First-principles data

- rutile SnO<sub>2</sub>, gold substituting for tin, charge 0, spin 1/2, about C2h symmetry, nucleus: Sn with 6 O at 2.05 to 2.09 Å, 3.71 Å from the atom with the most spin, mean of 4 alike: DD-PBE0 on HSE06 geometries (remark: the isotropic part lacks core polarization) isotropic ¹¹⁹Sn hyperfine coupling a -8.00 MHz, axial ¹¹⁹Sn hyperfine coupling b (A∥ = a + 2b) -1.20 MHz
- bixbyite In<sub>2</sub>O<sub>3</sub> (#206), tin–oxygen defect pair (Sn<sub>In</sub>–O<sub>i</sub>), charge 0, spin 1/2, on the In site with 6 O at a mean 2.19 Å, about C1 symmetry, nucleus: Sn with 7 O at 2.04 to 2.22 Å, part of the defect, 2.04 Å from the atom with the most spin: HSE06 (remark: this charge is never the stable one; the isotropic part lacks core polarization) isotropic ¹¹⁹Sn hyperfine coupling a 310 MHz, axial ¹¹⁹Sn hyperfine coupling b (A∥ = a + 2b) 8.79 MHz
- GaN, tin–vacancy defect pair (Sn<sub>Ga</sub>–V<sub>Ga</sub>), charge 0, spin 1, about Cs symmetry, nucleus: Sn with 4 N at 1.98 to 2.11 Å, part of the defect, 4.62 Å from the atom with the most spin: r2SCAN on HSE06 geometries (remark: the isotropic part lacks core polarization) isotropic ¹¹⁹Sn hyperfine coupling a 22.8 MHz, axial ¹¹⁹Sn hyperfine coupling b (A∥ = a + 2b) -1.04 MHz
- baddeleyite-type HfO<sub>2</sub>, scandium–tin defect pair (Sc<sub>Hf</sub>–Sn<sub>Hf</sub>), charge 0, spin 1/2, about C1 symmetry, nucleus: Sn with 7 O at 2.03 to 2.42 Å, part of the defect, 5.83 Å from the atom with the most spin: HSE06 (remark: the isotropic part lacks core polarization) isotropic ¹¹⁹Sn hyperfine coupling a 2.51 MHz, axial ¹¹⁹Sn hyperfine coupling b (A∥ = a + 2b) -0.12 MHz
- InGaZnO<sub>4</sub> (#10), tin–zinc defect pair (Sn<sub>Ga</sub>–Zn<sub>Ga</sub>), Ga and Zn ordered in rows, charge +1, spin 1/2, about C1 symmetry, nucleus: Sn with 5 O at 1.97 to 2.06 Å, part of the defect, 4.03 Å from the atom with the most spin: HSE06 (remark: the isotropic part lacks core polarization) isotropic ¹¹⁹Sn hyperfine coupling a 19.7 MHz, axial ¹¹⁹Sn hyperfine coupling b (A∥ = a + 2b) -0.48 MHz
- ZnO, copper–tin defect pair (Cu<sub>Zn</sub>–Sn<sub>Zn</sub>), charge +2, spin 1/2, about C1 symmetry, nucleus: Sn with 4 O at 1.95 to 1.96 Å, part of the defect, 3.49 Å from the atom with the most spin: PBEsol on HSE06 geometries (remark: rough, as it's sensitive to the k-mesh; the isotropic part lacks core polarization) isotropic ¹¹⁹Sn hyperfine coupling a 49.8 MHz, axial ¹¹⁹Sn hyperfine coupling b (A∥ = a + 2b) -0.64 MHz
- monoclinic Ga<sub>2</sub>O<sub>3</sub>, tin–vacancy defect pair (Sn<sub>Ga</sub>–V<sub>Ga</sub>), charge -1, spin 1/2, on the Ga site with 4 O at a mean 1.84 Å and the Ga site with 4 O at a mean 1.84 Å, about Cs symmetry, nucleus: Sn with 6 O at 2.02 to 2.06 Å, part of the defect, 3.71 Å from the atom with the most spin: HSE06 (remark: this charge is never the stable one; the isotropic part lacks core polarization) isotropic ¹¹⁹Sn hyperfine coupling a 3.30 MHz, axial ¹¹⁹Sn hyperfine coupling b (A∥ = a + 2b) -0.58 MHz
- cubic diamond (C), tin–vacancy pair (Sn<sub>C</sub>–V<sub>C</sub>), charge 0, spin 1, about D3d symmetry, nucleus: Sn with 6 C at 2.09 Å, part of the defect, 2.09 Å from the atom with the most spin: PBEsol on HSE06 geometries (remark: the isotropic part lacks core polarization) isotropic ¹¹⁹Sn hyperfine coupling a 534 MHz, axial ¹¹⁹Sn hyperfine coupling b (A∥ = a + 2b) -11.8 MHz